* manganese-doped R3m InGaZnO4 with a dopant concentration of 1.4×10²¹ cm⁻³ (11.1% of the zinc sites), Ga/Zn layer-ordered crystal, periodic neutral dopants, pristine r2SCAN cell, no SOC: TASK on r2SCAN geometries (remark: not checked against measurements; the valence band edge is ill-defined) theoretical centroid of the lowest majority-spin Mn-d-derived gap state relative to E_VBM 0.27 eV, theoretical bottom of the lowest majority-spin Mn d level in the gap (above the valence band edge) 0.24 eV, theoretical top of the lowest majority-spin Mn d level in the gap above the valence band edge 0.30 eV, filling of the lowest majority-spin Mn d level in the gap 100 %, share on Mn of the lowest majority-spin Mn d level in the gap 68 %
* BN (space group F-43m), Be on B's site next to a vacancy of N, charge -1, spin 1/2, about Cs symmetry, nucleus: N with 3 B at 1.52 to 1.53 Å and 1 Be at 1.70 Å, 4.06 Å from the atom with the most spin: HSE06 nitrogen-14 hyperfine interaction tensor eigenvalue closest to zero 2.74 MHz, nitrogen-14 hyperfine interaction tensor eigenvalue with the middle absolute value 2.82 MHz, largest-magnitude principal value of the ¹⁴N hyperfine tensor 4.87 MHz, core polarisation term of the ¹⁴N isotropic HFCC -0.60 MHz